compound & space group & case & theory & remark & result \\
\hline
magnesium monoxide & - & lithium at an interstitial site, in the lowest form on its migration path & r²SCAN & not checked against measurements & relaxation volume (charge +1, Fermi level at the valence band top) 8.8 Å³; relaxation volume (charge +1, Fermi level at the conduction band bottom) 18.6 Å³ \\
ZnCl2(s) & Pna21 & etch reaction ZnCl2(s) + NMe3(g) → ZnCl2(NMe3)(g) & ωB97M-V//r2SCAN+rVV10 & only r2SCAN+rVV10 has a lab check's verdict & overall reaction energy per atom removed 0.45 eV \\
C & Fd-3m & recoiling C atom, bonded to 4 C, 184-atom cell at 0 K, kicked along [-1 0.19 0], 47° from pointing at a bonded neighbour, on a line that passes 0.7 Å from the C atom 3.5 Å ahead, one trajectory after a recoil of 35.7 eV & r2SCAN molecular dynamics & - & number of vacant C sites left 1; number of atoms left out of place (interstitial, shifted or on another element's site) 2; number of atoms that took a like atom's site 0.00; final distance of the struck atom from its site 2.6 Å \\
zinc-blende Si0.5Ge0.5 & - & interstitial germanium, an ordered alloy, net spin 1 μB at charge +1 and 0 μB at charge 0, in a metastable form at charge +1 & HISS & one charge is never the lowest (negative U); the same atoms are lower as another defect; one vibration describes it poorly; such barriers missed their lab check, and real ones can be far lower & Marcus capture barrier (electron capture at charge +1) 0.29 eV; classical capture barrier from the configuration-coordinate curves (hole capture at charge 0) 0.00 eV; Marcus capture barrier (hole capture at charge 0) 0.00 eV \\
amorphous InGaZnO4 with a low mass density of 4.75 g cm⁻³ & - & O atom (bonded to 1 In, 1 Ga and 1 Zn; 2.64 Å from the defect) at an O vacancy (charge 0; the missing O was bonded to 2 In and 1 Ga; nearest metals Ga at 1.9 Å, In at 1.9 Å, In at 2.4 Å, Zn at 3.3 Å and Zn at 3.4 Å) & r²SCAN & such values missed their lab check; a learned potential made the glass; the structure isn't a minimum in HSE06 & quadrupole coupling C_Q of ¹⁷O 4.95 MHz; field-gradient asymmetry η 0.33 \\
α-quartz silicon(IV) oxide & #154 & germanium substitutional on silicon adjacent to interstitial oxygen, charge +1, spin 1/2, about C1 symmetry, nucleus: Si with 4 O at 1.57 to 1.76 Å, 2.47 Å from the atom with the most spin & PBEsol on HSE06 geometries & - & net spin on the atom (in its Voronoi cell) -0.001 electrons \\
freestanding corundum-type Al2O3 (α phase, R-3c) nanosheet with (10-10) faces and a thickness of 12 cation layers & - & indexed on a 4.8 × 4.8 × 13.0 Å cell, with 3 HCl taken up on each face per 62 Å² cell & LDA on r2SCAN+rVV10 geometries & not checked against measurements & surface energy (mean of both faces, relative to the crystal and free HCl at 0 K) 0.74 J/m2; energy relative to the bulk α (corundum, R-3c) phase and free HCl at 0 K 119.2 meV per cation; energy change from the bare film (per HCl taken up, negative if favorable) -2.374 eV \\
bimolecular gas-phase insertion step SiH2 + SiHCl3 → SiH3SiCl3 & - & - & transition-state theory with Eckart tunneling on PW6B95-D3(BJ)//ωB97X-D3(BJ) & the same calculation in ωB97M-V missed its lab check on rates; part of the path wasn't followed, so the barrier may be higher; overstated, as the saddle lies below the reactants; may be far slower at low pressure & log10 of the rate constant in cm³ molecule⁻¹ s⁻¹ (100 °C, high-pressure limit) -10.0; log10 of the rate constant in cm³ molecule⁻¹ s⁻¹ (200 °C, high-pressure limit) -10.5; log10 of the rate constant in cm³ molecule⁻¹ s⁻¹ (300 °C, high-pressure limit) -11.0; log10 of the rate constant in cm³ molecule⁻¹ s⁻¹ (400 °C, high-pressure limit) -11.2 \\
polar dissociation of an isolated MoF5Cl molecule to MoF4Cl⁺ and F⁻ by electron impact & - & - & ωB97M-V//ωB97X-D3(BJ) & not checked against measurements & thermochemical threshold energy at 0 K 9.81 eV \\
the aqueous cleavage of the Ge-H bond of GeH(SiH3)F-H (a cluster model of SiGe) by water & - & 3 further explicit waters, in pure water, associative path & r2SCAN-D4/SMD//B3LYP-D4 & this method missed its lab check; ωB97M-V's barriers for Ge and SiGe are far above those from measured etch rates & Gibbs energy barrier at 25 °C (largest rise from the reactants or any minimum reached first) 110.9 kJ/mol; log10 of the Eyring rate per bond in s⁻¹ (25 °C, in pure water) -6.6 \\
NiSi(010) (clean surface, Pnma indexing, b = shortest axis) & - & surface Si atom (bonded to 4 Ni and Si, and to N of the adsorbate; 0.1 Å above the adsorbate-free surface's top heavy atom) beside reacted SiH(NMe2)3 (split into C6H18N3Si (on Si) and H (on Ni)), coverage 0.89 per nm² & PBEsol ΔSCF on r2SCAN+rVV10 geometries & its lab check passed, but had no case like this; the thin slab distorts; the surface is metastable, as it has a lower form; other products may be lower & core-level Si 2p3/2 binding energy (from the Fermi level, calibrated to one measured line) 99.96 eV; core-level Si 2p3/2 binding-energy shift (relative to the substrate's own line) 0.20 eV \\
the reaction Ti(N(CH3)2)* + H* → Ti* + HN(CH3)2* on Al-terminated γ-TiAl(110) & - & - & rev-vdW-DF2 & this method puts whole depositions too far uphill & reaction energy (each species adsorbed separately) 0.98 eV \\
bulk ZnO (P63mc) in which indium occupies 2.78% of the zinc positions (impurity density 1.2×10²¹ cm⁻³) & - & periodic array of neutral dopants, at the undoped r2SCAN lattice & r²SCAN & not checked against measurements & mean linear lattice strain if the cell were freed 0.389 %; lattice strain along c if the cell were freed 0.395 %; lattice strain perpendicular to c if the cell were freed 0.386 %; linear lattice strain per dopant density 3.31 Å³; computed change in the band gap from the dopants' lattice strain alone -0.017 eV \\
NCO⁻ formation from SiF2(NCO) by gas-phase DEA with loss of neutral SiF2 & - & - & B2GP-PLYP-D3(BJ)//ωB97X-D3(BJ) & not checked against measurements & thermochemical threshold energy at 0 K -0.47 eV \\
coincidence interface of Ru(0001) with TiN(001) & - & matched at 16:11 surface cells, rotated by 4.3°, TiN strained by 3.1% and -0.2% & GGA-PBEsol & the same calculation in r2SCAN missed its lab check; an idealized interface & work of adhesion 2.29 J/m² \\
wurtzite GaN with 4.17% Mg and 4.17% Hf on the cation sublattice & - & stress-free, one quasi-random Ga44Mg2Hf2N48 cell, uniform polarization reversal through the layered hexagonal structure & r²SCAN & not checked against measurements & switching barrier 423.5 meV per formula unit; energy of the reversed state relative to the start, with the dopants left in place 0.9 meV per formula unit; spontaneous polarization (half the charge switched along c) 130.6 μC/cm² \\